Simulation summary

LDA on r2SCAN+rVV10 geometries gives a free-standing ZrO2 slab (parent phase: polar orthorhombic Pca21, orientation: (001), cation layers: 6) (polar axis [001], 1×2 slab with 2 OH⁻ added to the positively poled face and 2 H⁺ to the negatively poled face, 2 Zr replaced by In and 1 O removed per 53 Å² cell, In in the outermost cation layer of the positively poled face) (remark: not checked against measurements; includes a lasting rearrangement of the host) an energy of solution per In ion, bixbyite In2O3 taken up, monoclinic ZrO2 given off of 0.074 eV per In. PBEsol on r2SCAN+rVV10 geometries predicts that a free-standing Hf0.5Zr0.5O2 slab (parent phase: polar orthorhombic Pca21, orientation: (100), cation layers: 6) (c as polar axis, alternating Hf and Zr planes, 1×2 cell, no passivation, 2 In for Hf with 1 O vacancy per cell of 51 Å², dopants in the sub-surface cation layer at the face lower in vacuum level before doping) (remark: not checked against measurements) has an energy of solution per In ion, bixbyite In2O3 taken up, monoclinic HfO2 given off of 0.625 eV per In and a doping-induced change in the work function difference between faces (initially higher vacuum-level face minus initially lower) of -0.16 eV.